Computed values

[transition-state theory on RPBE with PBEsol's prefactor] single Co adatom on Ru(1 ML, pseudomorphic)/Rh(111) (remark: not checked against measurements; the added element's arrangement is assumed): adatom hop rate per path along the easy diffusion direction at 25 °C = 3.9e+08 s⁻¹, adatom hop rate per path along the easy diffusion direction at 100 °C = 2.4e+09 s⁻¹, adatom hop rate per path along the easy diffusion direction at 250 °C = 1.9e+10 s⁻¹, adatom hop rate per path along the easy diffusion direction at 400 °C = 5.8e+10 s⁻¹
[RPBE on rescaled r2SCAN geometries] tantalum(IV) carbide (TaC) [Fm-3m], freestanding (100) thin film (t = 1.12 nm), number of atomic layers: 5, T: 300 K, transport axis: [011] (remark: not checked against measurements): ballistic conductance per unit width at E − EF = -0.2 eV = 14.2 G₀/nm, ballistic conductance per unit width at E − EF = -0.1 eV = 14.5 G₀/nm, ballistic conductance per unit width at E − EF = +0.1 eV = 15.0 G₀/nm, ballistic conductance per unit width at E − EF = +0.2 eV = 15.2 G₀/nm
[r2SCAN on HSE06 geometries] beta-gallium sesquioxide [C2/m], Ca–Li complex (Ca_Ga–Li_Ga), charge -2, spin 1/2, on the Ga site with 4 O at a mean 1.84 Å and the Ga site with 6 O at a mean 2.00 Å, about C1 symmetry, nucleus: Ga with 6 O at 1.84 to 2.12 Å, 4.14 Å from the atom with the most spin: e²qQ/h for ⁶⁹Ga = -25.1 MHz, Voronoi spin population of the atom = 0.000 electrons
[RPBE//rev-vdW-DF2] NH3* on Al-terminated Ni2Al3(10-11) (remark: the same calculation in rev-vdW-DF2 missed its lab check on binding energies): harmonic Gibbs free energy of adsorption at 10 Pa and 200 °C = 0.35 eV, harmonic Gibbs free energy of adsorption at 10 Pa and 300 °C = 0.56 eV, harmonic Gibbs free energy of adsorption at 10 Pa and 400 °C = 0.78 eV
[PBEsol ΔSCF on r2SCAN+rVV10 geometries] (101) face of alpha-cristobalite SiO2 carrying 4.9 hydroxyls per square nanometre as single silanols, surface O atom (bonded to H and Si, and to Al of the adsorbate; donating an H bond to Cl; 0.3 Å above the adsorbate-free surface's top heavy atom) beside intact adsorbed [AlMe2Cl]2, coverage 0.61 × 10¹⁴ cm⁻² (remark: its lab check passed, but had no case like this; partly dissociated, with a bond stretched by over 18%): O 1s BE (vs. E_vac of the adsorbate-free surface, one-point calibration to experiment) = 539.25 eV, O 1s chemical shift referenced to the substrate's own O 1s line = 1.30 eV
[PBEsol on r2SCAN geometries] BN, recoiling B atom, hexagonal BN structure, bonded to 3 N, 192-atom cell at 0 K, at r2SCAN+rVV10's lattice, kicked along [1 -0.49 -0.51 -0.02], 31° from pointing at a bonded neighbour, on a line that passes 0.1 Å from the B atom 2.5 Å ahead, one trajectory after a recoil of 67.5 eV (remark: not checked against measurements): total formation energy of the relaxed residual defects = 13.68 eV
[harmonic transition-state theory on optB88-vdW//rev-vdW-DF2] reaction PtCl2(CO)2* → PtCl2(CO)* + CO* on Si-terminated PtSi(011) (axes b < a < c) precovered with 5.7 I per nm², surface cell area 1.58 nm² (remark: the same calculation in rev-vdW-DF2 missed its lab check on clean surfaces' barriers; the surface itself rearranges; it may split as it lands; the layer rearranges into a higher form than its reference, and a lower one may exist; getting through the layer probably has a higher barrier; only an estimate, as no saddle converged; may be too fast, as any rise to the separated fragments isn't counted): base-10 logarithm of the forward reaction rate constant in s⁻¹ at 200 °C = -1.0, base-10 logarithm of the forward reaction rate constant in s⁻¹ at 300 °C = 1.4, base-10 logarithm of the forward reaction rate constant in s⁻¹ at 400 °C = 3.2
[HSE06 on r2SCAN geometries] amorphous In-Ga mixed oxide with a molar In-to-Ga ratio of 1:2, O atom (of a hydroxyl; neighbours Ga at 1.95 Å (which has 5 O), Ga at 2.06 Å (5 O), In at 2.39 Å (6 O); H at 0.973 Å; 0.97 Å from the defect) at interstitial H (charge +1; as a hydroxyl; nearest metals Ga at 2.3 Å, Ga at 2.4 Å, In at 2.8 Å, Ga at 3.0 Å and Ga at 3.0 Å) (remark: such values missed their lab check; a learned potential made the glass): electric quadrupole coupling constant C_Q of the O-17 nucleus = 6.57 MHz, quadrupolar asymmetry = 0.76
[LAK on r2SCAN geometries] Sn-doped GaSb (F-43m, 2.7×10²⁰ cm⁻³, 1.56% of Ga sites substituted), periodic doping, neutral charge state, lattice vectors held at pristine r2SCAN+rVV10 values, SOC off (remark: not checked against measurements): valence-band shift ΔEv relative to the undoped crystal, aligned at the host cores = -0.021 eV, valence-band-edge spectral weight after doping = 100 %, atom-projected weight of Sn at the valence band edge EV = 0.3 %, energy shift of the bottom of the conduction band on doping, with the cores of the host atoms lined up = -0.049 eV, unfolded spectral weight of the conduction band minimum = 78 %, projection of the CBM state onto Sn = 4.5 %
[RPBE//r2SCAN+rVV10] fivefold site on the (100) surface of ScF3, ligand transfer F* + SiHCl(CH3)2 → Cl* + SiHF(CH3)2, which hands Cl to a top Sc atom (originally bonded to 5 F), 1.62 nm² surface cell (remark: r2SCAN+rVV10 missed its lab check on barriers; a lower path may exist; a more strongly bound state lies off this path): overall barrier including desorption (largest rise from any state to a later one) = 0.88 eV
[r²SCAN] (Ga, P)-codoped t-Hf0.5Zr0.5O2 (P42/nmc) with dopants on 9.38% and 9.38% of cation sites, respectively, fully relaxed, single Hf13Zr13Ga3P3O64 SQS (remark: not checked against measurements; the tetragonal cell is distorted, and is tetragonal only on average): pseudocubic short-axis length = 5.062 Å, second-longest pseudocubic lattice parameter = 5.064 Å, longest pseudocubic lattice constant = 5.193 Å
[PBEsol on rescaled r2SCAN geometries] Mo3Al [Pm-3n], freestanding (100) thin film (t = 1.18 nm), 9 atomic layers thick, with two Al/Mo-terminated surfaces (remark: not checked against measurements): excess energy with respect to bulk at 0 K with metallic aluminum as the reference for surplus atoms = 0.450 eV/atom, excess energy normalised by nominal surface area (T = 0 K, extra atoms referred to aluminum metal) = 2.83 J/m²